Simulation summary

one-shot HSE06 on r²SCAN+rVV10 orbitals and geometries run on M-phase (P21/c) HfO2 (110) film with 8 layers of metal ions and vacuum on both sides, 1 × (2 N replacing 3 O) per surface in a 38 Å² cell (remark: not checked against measurements) finished: surface energy γ (mean of both faces, relative to the crystal and free NH3 and H2O at 0 K) = 3.5 J m⁻², excess energy over the bulk monoclinic (P21/c) polymorph and free NH3 and H2O molecules at 0 K = 1024.1 meV per cation, oxygen-to-nitrogen exchange reaction energy of the bare film with NH3, evolving H2O, per 3 O replaced by 2 N (negative when favoured) = 4.610 eV, ionization energy shift with respect to the bare film (referenced to the bulk band edge, average of both faces) = 0.07 eV
LDA on r²SCAN+rVV10 geometries run on M-phase (P21/c) ZrO2 (011) film with 8 layers of metal ions and vacuum on both sides, with 2 adsorbed H2O per face in a 38 Å² surface unit cell (remark: the same calculation in r2SCAN+rVV10 missed its lab check) finished: surface energy γ (mean of both faces, relative to the crystal and free H2O at 0 K) = 0.1 J m⁻², integral adsorption energy per H2O, starting from the uncovered film (negative for exothermic uptake) = -1.904 eV
LDA on r²SCAN+rVV10 geometries run on vacuum-separated Hf0.5Zr0.5O2 (011) slab containing 6 cation planes and constructed from the non-centrosymmetric orthorhombic structure (space group Pca2_1), polar axis: c, ordering: alternate Hf and Zr planes, cell area: 37 Å², adsorbed per face: 3 H2O/cell, positive-to-negative face transfer: 1 H⁺/cell (remark: not checked against measurements) finished: surface energy γ (mean of both faces, relative to the crystal and free H2O at 0 K) = -0.5 J m⁻², energy with respect to the bulk monoclinic (P21/c) phase and isolated H2O at 0 K = -150.5 meV per cation, energy of the parent bulk crystal relative to the bulk monoclinic (P21/c) phase = 43.3 meV per cation, reaction energy per cell of the bare film taking up H2O (negative when exothermic) = -11.690 eV
HSE06 on r²SCAN+rVV10 geometries run on unsupported 6-cation-layer slab model of the rutile (P42/mnm) TiO2 (100) surface, in-plane lattice constants optimized, areas taken before relaxation, unpassivated (remark: not checked against measurements) finished: surface energy γ (mean of both faces) = 0.7 J m⁻², magnitude of the vacuum-level offset between the two faces = 0.01 eV